DFT results

PmSnSbO6 (P-31c) | r2SCAN | nearest neighbours (Sb–O) 1.99 Å | nearest neighbours (Sn–O) 2.07 Å | nearest neighbours (Pm–O) 2.39 Å
tetragonal FePt (I4₁/amd) | r2SCAN | nearest neighbours (Fe–Pt) 2.67 Å
triclinic C₂₃H₂₄Cl₂CoN₅O₂P (P1) | r2SCAN+rVV10 | nearest neighbours (N–H) 1.04 Å | nearest neighbours (H–C) 1.08 Å | nearest neighbours (C–O) 1.24 Å | nearest neighbours (N–C) 1.33 Å | nearest neighbours (N–N) 1.36 Å | nearest neighbours (C–C) 1.38 Å
Cr5Ir6Al (Immm) | r2SCAN | nearest neighbours (Ir–Al) 2.54 Å | nearest neighbours (Cr–Ir) 2.55 Å | nearest neighbours (Cr–Cr) 2.69 Å
SrCoGe2 (Cmcm) | r2SCAN | nearest neighbours (Co–Ge) 2.33 Å | nearest neighbours (Sr–Ge) 3.21 Å
Cs2IrCl2F4 (I4/mmm) | r2SCAN+rVV10 | nearest neighbours (Ir–F) 1.93 Å | nearest neighbours (Ir–Cl) 2.34 Å | nearest neighbours (Cs–F) 3.25 Å
tetragonal Sc₅InAl₂ (I4/mcm) | r2SCAN | nearest neighbours (Al–Al) 2.70 Å | nearest neighbours (Sc–Al) 2.90 Å | nearest neighbours (Sc–In) 3.09 Å
rhombohedral Li₃TeS₃Br (R3m) | r2SCAN | nearest neighbours (Te–S) 2.37 Å | nearest neighbours (Li–Br) 2.43 Å
Tl2CdZnF6 (P4/mmm) | r2SCAN | nearest neighbours (Zn–F) 1.94 Å | nearest neighbours (Cd–F) 2.15 Å | nearest neighbours (Tl–F) 2.94 Å
orthorhombic Hf₂Co (Pnma) | r2SCAN | nearest neighbours (Hf–Co) 2.49 Å
orthorhombic VBeH (Cmcm) | r2SCAN | nearest neighbours (V–H) 1.83 Å | nearest neighbours (Be–Be) 2.02 Å
orthorhombic Cs₂AuNbS₄ (Fddd) | r2SCAN+rVV10 | nearest neighbours (Nb–S) 2.31 Å | nearest neighbours (Au–S) 2.50 Å | nearest neighbours (Cs–S) 3.51 Å
rhombohedral Ba₄AuBi₂ (R-3m) | r2SCAN+rVV10 | nearest neighbours (Ba–Au) 3.48 Å | nearest neighbours (Ba–Bi) 3.53 Å
monoclinic MnFe₂(PO₄)₃ (C2/c) | r2SCAN+U | nearest neighbours (P–O) 1.51 Å | nearest neighbours (Fe–O) 1.90 Å | nearest neighbours (Mn–O) 1.97 Å
tetragonal SrCoAl₆ (P4/mmm) | r2SCAN | nearest neighbours (Co–Al) 2.47 Å | nearest neighbours (Al–Al) 2.59 Å | nearest neighbours (Sr–Al) 3.24 Å
rhombohedral SrSc₂Pt₉ (R-3m) | r2SCAN | nearest neighbours (Pt–Pt) 2.60 Å | nearest neighbours (Sc–Pt) 3.04 Å | nearest neighbours (Sr–Pt) 3.09 Å
triclinic Sr₂RhRuO₈ (P1) | r2SCAN | nearest neighbours (Ru–O) 1.76 Å | nearest neighbours (Rh–O) 1.87 Å | nearest neighbours (Sr–O) 2.44 Å
tetragonal Sc₂IrPt₃Si₄ (P-4m2) | r2SCAN | nearest neighbours (Pt–Si) 2.34 Å | nearest neighbours (Ir–Si) 2.43 Å | nearest neighbours (Sc–Si) 2.98 Å
monoclinic Cu₂InBr₈ (C2/m) | r2SCAN+rVV10 | nearest neighbours (Cu–Br) 2.32 Å | nearest neighbours (In–Br) 2.65 Å
triclinic C₃₄H₃₀O₈ (P-1) | r2SCAN+rVV10 | nearest neighbours (C–H) 1.08 Å | nearest neighbours (C–C) 1.21 Å | nearest neighbours (C–O) 1.21 Å
monoclinic NiMn₃(PO₄)₄ (Pm) | r2SCAN+U | nearest neighbours (P–O) 1.49 Å | nearest neighbours (Mn–O) 1.87 Å | nearest neighbours (Ni–O) 1.93 Å
tetragonal Ca₅Pd₃ (I4/mcm) | r2SCAN | nearest neighbours (Pd–Pd) 2.72 Å | nearest neighbours (Ca–Pd) 2.99 Å
C12H13Cl3N4O (P-1) | r2SCAN+rVV10 | nearest neighbours (C–H) 1.08 Å | nearest neighbours (C–O) 1.22 Å | nearest neighbours (N–N) 1.29 Å | nearest neighbours (C–N) 1.34 Å | nearest neighbours (C–Cl) 1.77 Å
triclinic Nd₇O₅(SeO₃)₄Cl₃ (P-1) | r2SCAN | nearest neighbours (Se–O) 1.67 Å | nearest neighbours (Nd–O) 2.32 Å | nearest neighbours (Nd–Cl) 2.90 Å